AuZn2SbO6 in P2/m, no. 10 | r2SCAN+rVV10 | atomic volume: 11.8 Å3/atom
Y3CuO5 in C2/m | r²SCAN | atomic volume: 14.6 Å3/atom
CaSc2SiSe6 in P-1 | r2SCAN+rVV10 | atomic volume: 26.4 Å3/atom
Co2Ca3O5 in R-3m, no. 166 | r2SCAN+U | atomic volume: 11.9 Å3/atom
Cr(OH)Cl2·H2O in I4_1, no. 80 | r2SCAN+U | atomic volume: 15.6 Å3/atom
Mo4FeS8 in P3m1, no. 156 | PBEsol | atomic volume: 16.8 Å3/atom
Ba2V3(PF6)F18 in P1 | HSE06 | atomic volume: 16.1 Å3/atom
GaTa3O9 in Amm2, no spin | r²SCAN | atomic volume: 13.0 Å3/atom
BaAg2MnO6 in P21/m | r²SCAN | atomic volume: 16.7 Å3/atom
WHfBaO6 in P-1, no. 2 | r²SCAN | atomic volume: 15.3 Å3/atom
Y2FeMoO6 in R3 | r2SCAN+U | atomic volume: 12.4 Å3/atom
MoNi2S5 in P2_1/m, no. 11 | r2SCAN+rVV10 | atomic volume: 16.3 Å3/atom
Tl4Sb4TeS7 in P1, no. 1 | vdW-DF-cx | atomic volume: 27.1 Å3/atom
RhSr2Se3F in P2_1/m, no. 11 | r²SCAN | atomic volume: 24.8 Å3/atom
Cu5Co3Mg8Sb8 in R3m, no. 160 | r²SCAN | atomic volume: 19.3 Å3/atom
Sc2SnGe in C2/m | r²SCAN | atomic volume: 21.1 Å3/atom